First-principles data

Q: What does HSE06 hybrid DFT give for CoC6N6H3 (P-31m) (remark: doubtful)?
A: The CBM effective mass is 2.70 m_0.

Task: estimate the GGA-PBEsol result for CuPS3 (P4_2/mnm) (at p = 4 GPa) (remark: doubtful: the result may have an error that comes from the set-up or the analysis).
Answer: CBM effective mass 0.97 m_0